## beta-Ga2O3 [C2/m, No. 12], silicon atom occupying an oxygen lattice site, three-coordinate oxygen site bonded to two tetrahedral gallium atoms, charge-neutral, silicon displaced from the site on relaxation, orientationally averaged
PBEsol (partly with r²SCAN force constants) + T-matrix and Boltzmann transport results
remark: the same calculation in r2SCAN missed its lab check
defect concentration for a 10% reduction in lattice thermal conductivity at 300 K: 3.2e+19 per cm³
defect concentration for a 50% reduction in lattice thermal conductivity at 300 K: 5.8e+20 per cm³

## zinc-blende SiC, bromine atom occupying a carbon lattice site, q = +1, without phonon-carrier scattering
HSE06 (partly with r²SCAN force constants) + T-matrix and Boltzmann transport results
remark: the same calculation in r2SCAN missed its lab check on dopants that give free carriers; the defect's scattering is probably a little low; may not be converged in the phonon mesh; from a small supercell, whose images affect the defect strongly
defect concentration for a 10% reduction in lattice thermal conductivity at 300 K: 1.6e+18 per cm³
defect concentration for a 50% reduction in lattice thermal conductivity at 300 K: 4.3e+19 per cm³